AM05 predicts that NaAuF6 [R-3m] (at 1.5 gigapascals) has a volume per atom of 12.9 Å3/atom.

rVV10 gives InSb3SeTe5 [R3m] (remark: without LO-TO splitting) a top zone-centre optical mode of 162 1/cm.

HSE06 hybrid DFT predicts that CaPd2AsP3 [Imm2] (+1.2% isotropic strain within the (001) plane) has a strain energy per atom of 3.116 meV per atom and a mean biaxial stress (tension positive) of 2.174 GPa.

DFT-LDA predicts that Sr2IrPtCN [F222] has a formation energy from the elements of -0.62 eV/atom.